Simulation summary

DFT-HSE06 run on Ti2N2FBr, nanosheet (remark: doubtful) finished: electron affinity (EA) = 5.5 eV
DFT-PBE run on ScAsSe2Te, nanosheet (remark: doubtful) finished: electron affinity (EA) = 5.0 eV
WC run on In2Ga2Se3Te, sheet, +3% biaxial strain in its plane (remark: doubtful) finished: electron affinity (EA) = 4.3 eV
DFT-PBEsol run on GeBi2Te4, sheet, +1% biaxial strain in its plane (remark: doubtful) finished: electron affinity (EA) = 5.0 eV
DFT-PBE run on VTe2, sheet, on the lattice of WTe2 finished: electron affinity (EA) = 4.9 eV
DFT-PBE run on PbSnCl4, nanosheet finished: electron affinity (EA) = 4.3 eV
SCAN run on SnSSe, nanosheet, under an in-plane biaxial strain of +2.4% (remark: doubtful) finished: electron affinity (EA) = 5.2 eV
DFT-HSE06 run on VCrCl6, nanosheet, uniaxially strained in-plane by +1%, normal to a shortest lattice vector, remaining dimensions unchanged (remark: doubtful: a control may not isolate what it is meant to, or may not be quite as described) finished: electron affinity (EA) = 5.0 eV
BLYP run on InGe2SbS5, sheet (remark: doubtful) finished: electron affinity (EA) = 4.3 eV
DFT-PBEsol run on TiSSe, nanosheet, at the lattice parameters of SnSSe (remark: doubtful) finished: electron affinity (EA) = 5.4 eV
WC run on WS2, sheet finished: electron affinity (EA) = 3.8 eV
DFT-HSE06 run on SnPtS4, sheet, +2% biaxial strain in its plane finished: electron affinity (EA) = 4.7 eV
DFT (LDA) run on Bi3AsSe3Te3, nanosheet (remark: doubtful) finished: electron affinity (EA) = 5.1 eV
HSE06@PBE run on WMoS4, sheet, +2% biaxial strain in its plane finished: electron affinity (EA) = 4.1 eV
r2SCAN+rVV10 run on Bi2As2SeTe2S3, nanosheet, at the lattice parameters of Bi2Sb2SeTe2S3 (remark: doubtful) finished: electron affinity (EA) = 5.2 eV
HSE06@PBE run on Sb2SeTe2, nanosheet finished: electron affinity (EA) = 4.2 eV